Calculated properties

one Na atom on free-standing single-layer 1H-MoS$_{2}$ with a lone substitutional Nb on one Mo position
functional: RPBE on r²SCAN+rVV10 geometries
remark: not checked against measurements
barrier to cross the sheet from its landing position: 9.63 eV

lone gold (Au) atom on free-standing pristine monolayer 1H-MoS$_{2}$, lattice stretched 2% in both in-plane directions
functional: r²SCAN+rVV10
remark: not checked against measurements
barrier to cross the sheet from its landing position: 4.51 eV

one W adatom on free-standing monolayer 1H-MoS$_{2}$ with two S vacancies, one per face at the closest possible separation, under 4% biaxial tensile strain
functional: HSE06+rVV10 on r²SCAN+rVV10 geometries
remark: not checked against measurements; assumes that the spin changes freely
barrier to cross the sheet from its landing position: 1.67 eV

one Pb atom on free-standing monolayer 1H-TaS2 with one S vacancy in the upper face
functional: r²SCAN+rVV10 on rev-vdW-DF2 geometries
remark: not checked against measurements; noisy, as this method makes the sheet falsely magnetic
permeation barrier through the sheet from the upper side, relative to the adsorption site where the atom lands: 6.05 eV
penetration barrier from below, relative to the landing site: 5.58 eV

single Cd atom on free-standing graphene with a V4 pore formed by removing a C atom together with its three nearest neighbours, 6 rim atoms each capped by one H
functional: HSE06+rVV10 on r²SCAN+rVV10 geometries
remark: not checked against measurements; assumes that the spin changes freely
barrier to cross the sheet from its landing position: 2.61 eV

free-standing defect-free h-BN monolayer with one Ir adatom, at 4% biaxial tensile strain
functional: r²SCAN+rVV10
remark: not checked against measurements
barrier to cross the sheet from its landing position: 3.49 eV

one Rh atom on free-standing monolayer 1H-WS2 with one S vacancy in the upper face
functional: rev-vdW-DF2 on r²SCAN+rVV10 geometries
remark: not checked against measurements
permeation barrier through the sheet from the upper side, relative to the adsorption site where the atom lands: 5.45 eV
penetration barrier from below, relative to the landing site: 3.49 eV

Cu adatom on free-standing graphene with a hexavacancy (one six-membered ring missing) whose 6 rim atoms are replaced by O
functional: rev-vdW-DF2 on r²SCAN+rVV10 geometries
remark: not checked against measurements
barrier to cross the sheet from its landing position: 0.36 eV

one copper atom on free-standing monolayer 1H-MoS$_{2}$ with oxygen in place of one sulfur of the upper face
functional: r²SCAN+rVV10
remark: not checked against measurements
permeation barrier through the sheet from the upper side, relative to the adsorption site where the atom lands: 4.31 eV
penetration barrier from below, relative to the landing site: 4.43 eV

single Li atom on freestanding 1H-MoS$_{2}$ monolayer with an S divacancy formed by removing the top and bottom S atoms of one column
functional: r²SCAN+rVV10
remark: not checked against measurements; the path crosses beside the opening
barrier to cross the sheet from its landing position: 4.64 eV

single lead adatom on suspended monolayer GaSe without defects
functional: rev-vdW-DF2 on r²SCAN+rVV10 geometries
remark: not checked against measurements; the top is a crossing of two electronic states
barrier to cross the sheet from its landing position: 1.65 eV

one chromium atom on an unsupported 1H-WS$_{2}$ monolayer with two neighbouring columns of sulfur removed
functional: HSE06+rVV10 on r²SCAN+rVV10 geometries
remark: not checked against measurements; a lower path may be missing; assumes that the spin changes freely
barrier to cross the sheet from its landing position: 3.24 eV

lone aluminum (Al) atom on free-standing pristine monolayer 1H-WSe$_{2}$, lattice stretched 2% in both in-plane directions
functional: RPBE on r²SCAN+rVV10 geometries
remark: not checked against measurements; the saddle is unconfirmed
barrier to cross the sheet from its landing position: 1.77 eV

single Ru atom on S-deficient freestanding monolayer 1T-TiS$_{2}$, with a closest pair of S atoms removed from the top and bottom surfaces
functional: r²SCAN+rVV10
remark: not checked against measurements; the empty opening is metastable
barrier to cross the sheet from its landing position: 0.85 eV

lone chromium atom on a free-standing one-layer 1T-HfS$_{2}$ membrane with one missing S atom in the top face
functional: RPBE on r²SCAN+rVV10 geometries
remark: not checked against measurements; assumes that the spin changes freely
permeation barrier through the sheet from the upper side, relative to the adsorption site where the atom lands: 2.19 eV
penetration barrier from below, relative to the landing site: 2.19 eV

single Ti atom on freestanding 1H-WSe$_{2}$ monolayer with an Se divacancy formed by removing the top and bottom Se atoms of one column
functional: r²SCAN+rVV10
remark: not checked against measurements; leaving the opening costs more
barrier to cross the sheet from its landing position: 2.35 eV

single Ru atom on free-standing monolayer 1H-WS$_{2}$ with a single W vacancy
functional: rev-vdW-DF2 on r²SCAN+rVV10 geometries
remark: not checked against measurements; a trap on the path costs more to leave; leaving the opening costs more
barrier to cross the sheet from its landing position: 0.13 eV

one Mn atom on a free-standing pristine MoSe$_{2}$ monolayer with the trigonal prismatic 1H structure
functional: RPBE on r²SCAN+rVV10 geometries
remark: not checked against measurements; assumes that the spin changes freely
barrier to cross the sheet from its landing position: 0.50 eV

lone lithium atom on a free-standing one-layer 1T-PtSe$_{2}$ membrane with one missing Se atom in the top face
functional: RPBE on r²SCAN+rVV10 geometries
remark: not checked against measurements
permeation barrier through the sheet from the upper side, relative to the adsorption site where the atom lands: 1.18 eV
penetration barrier from below, relative to the landing site: 1.03 eV

one W atom on free-standing pristine monolayer 1H-WSe2, at 6% biaxial tension
functional: r²SCAN+rVV10
remark: not checked against measurements; a trap on the path costs more to leave
barrier to cross the sheet from its landing position: 1.35 eV

one molybdenum atom on an unsupported 1H-MoS$_{2}$ monolayer with two neighbouring columns of sulfur removed
functional: r²SCAN+rVV10
remark: not checked against measurements; a lower path may be missing; leaving the opening costs more
barrier to cross the sheet from its landing position: 1.90 eV
cross-layer diffusion barrier from the global-minimum site: 2.13 eV

one Ag atom on free-standing monolayer h-BN with a single B vacancy whose 3 rim atoms are replaced by O
functional: RPBE on r²SCAN+rVV10 geometries
remark: not checked against measurements
barrier to cross the sheet from its landing position: 3.76 eV

one copper atom on free-standing monolayer 1H-WSe$_{2}$ with oxygen in place of one selenium of the upper face
functional: r²SCAN+rVV10
remark: not checked against measurements
permeation barrier through the sheet from the upper side, relative to the adsorption site where the atom lands: 2.46 eV
penetration barrier from below, relative to the landing site: 2.46 eV

one Sc atom on a free-standing pristine WS$_{2}$ monolayer with the trigonal prismatic 1H structure
functional: RPBE on r²SCAN+rVV10 geometries
remark: not checked against measurements; assumes that the spin changes freely
barrier to cross the sheet from its landing position: 4.36 eV

one V adatom on free-standing monolayer 1H-MoS$_{2}$ with a 21.8° pentagon-heptagon tilt boundary containing S-S bonds
functional: r²SCAN+rVV10
remark: not checked against measurements; a trap on the path costs more to leave; leaving the opening costs more
barrier to cross the sheet from its landing position: 0.08 eV

one Ni atom on a free-standing pristine MoTe$_{2}$ monolayer with the trigonal prismatic 1H structure
functional: HSE06+rVV10 on r²SCAN+rVV10 geometries
remark: not checked against measurements
barrier to cross the sheet from its landing position: 0.28 eV

single Mo atom on freestanding monolayer h-BN with one N vacancy
functional: RPBE on r²SCAN+rVV10 geometries
remark: not checked against measurements; assumes that the spin changes freely
permeation barrier through the sheet from the upper side, relative to the adsorption site where the atom lands: 3.16 eV
penetration barrier from below, relative to the landing site: 3.17 eV

Y on free-standing divacancy graphene
functional: HSE06+rVV10 on r²SCAN+rVV10 geometries
remark: not checked against measurements; leaving the opening costs more
barrier to cross the sheet from its landing position: 2.43 eV

Cu adatom on a free-standing h-BN monolayer with a 21.8° 5-7 grain boundary with N-N bonds
functional: HSE06+rVV10 on r²SCAN+rVV10 geometries
remark: not checked against measurements
permeation barrier through the sheet from the upper side, relative to the adsorption site where the atom lands: 2.52 eV
penetration barrier from below, relative to the landing site: 2.36 eV

one Zr atom on free-standing pristine monolayer 1H-TaS2
functional: RPBE on rev-vdW-DF2 geometries
remark: not checked against measurements
barrier to cross the sheet from its landing position: 3.93 eV

one Sc adatom on freestanding monolayer h-BN with a ring vacancy of six atoms whose 6 edge atoms each bear one H
functional: RPBE on r²SCAN+rVV10 geometries
remark: not checked against measurements
barrier to cross the sheet from its landing position: 0.43 eV

one Li atom on unsupported monolayer h-BN with a hole formed by removing one N and its three neighbours, its 6 rim atoms replaced with O
functional: r²SCAN+rVV10
remark: not checked against measurements; the atom falls into the opening, which then holds it; leaving the opening costs more
barrier to cross the sheet from its landing position: 0.00 eV